Calculated properties

DFT-HSE06 gives a (101)-oriented film of Fe4CoSi (about 11 Å thick (on the ordered crystal's own axes), with Os for the outermost Fe) (remark: doubtful) an electron work function of 4.86 eV.
HISS+SOC predicts that a (10-10)-oriented film of Sc3RhCu2 (about 8 Å thick ({211} on the underlying cubic axes), with Ag for the outermost Cu) has an electron work function of 3.51 eV.
TASK gives an Ir_Ni center in a sheet of nickel disulfide (1 in 8) an electron work function of 5.21 eV.
DFT-r2SCAN predicts that the (101) surface of Pd3Al (space group I4/mcm) (4.4 Å film) has an electron work function of 4.96 eV.
DFT-PBEsol predicts that hexagonal CaY2Ag6(10-10) surface (space group P6/mmm, No. 191) (14.0 Å film) has an electron work function of 3.89 eV.
DFT-HSE06 gives the (001) surface of Rh5In6 (space group Immm) (20.3 Å film) an electron work function of 4.44 eV.
DFT-PBEsol gives tetragonal TiNi4Al5(110) surface (space group P4/mmm, No. 123) (6.0 Å film) an electron work function of 4.57 eV.
DFT-HSE06 predicts that the (11-20) surface of Ta2N (space group P-31m) (10.5 Å film) has an electron work function of 3.90 eV.
mBEEF gives tetragonal MgY2Au(110) surface (space group P4/mmm, No. 123) (5.2 Å film) an electron work function of 3.54 eV.
DFT-HSE06 gives a (10-10)-oriented film of YRhZn (about 12 Å thick (on the ordered crystal's own axes), with Ir for the outermost Rh) an electron work function of 3.04 eV.
DFT-r2SCAN gives a (010) film of Ce2Ru2Al (about 10 Å thick, with Lu for the outermost Ce) (remark: doubtful: the cells may differ in a second way, such as a distortion that only some of them made, so their differences needn't come from the stated change) an electron work function of 3.09 eV.
DFT-r2SCAN predicts that a (100) film of RuZn3 (about 7 Å thick) has an electron work function of 4.36 eV.